First-principles data

According to hybrid DFT (HSE06), Sc4Ni2GaGe4 (C2/m) has an average DOS within approximately ±0.4 eV of the Fermi level of 0.296 states/eV per atom.

At the DFT (r2SCAN) level, HfN$_2$V$_2$W (P4mm) shows an average DOS within approximately ±0.4 eV of the Fermi level of 0.512 states/eV per atom.

According to GFN1-xTB (tight binding), SnSi5CGe5 (Pmm2) has an average DOS within approximately ±0.4 eV of the Fermi level of 0.087 states/eV per atom.

According to HSE12, V4InC2Sb (P-6m2) has an average DOS within approximately ±0.4 eV of the Fermi level of 0.394 states/eV per atom.

According to vdW-DF3-opt2, GaRh$_2$SiY (P4/nmm) has an average DOS within approximately ±0.4 eV of the Fermi level of 0.577 states/eV per atom.

At the DFT (r2SCAN) level, In substituting for Bi (next to 8 Bi and 4 Sr) in SrCaBi6 (P4/mmm) (1 in 24) (remark: doubtful) shows an average DOS within approximately ±0.4 eV of the Fermi level of 0.494 states/eV per atom.

At the DFT (PBEsol) level, a neutral Ca-on-Zn antisite (Ca$_\text{Zn}$) in CaLaZn (I4mm) (27-atom cell) shows an average DOS within approximately ±0.4 eV of the Fermi level of 1.056 states/eV per atom.

At the DFT (PBEsol) level, a neutral Mn-on-Pt antisite (Mn$_\text{Pt}$) (site 3 of 3) in MnPt$_5$ (C2/m) (36-atom cell) shows an average DOS within approximately ±0.4 eV of the Fermi level of 1.021 states/eV per atom, a spin polarization P close to the Fermi level of 4.08 %, a net spin magnetisation per cell of 3.833 Bohr magnetons and a largest local spin magnetic moment μ$_{spin}$ of 3.701 Bohr magnetons.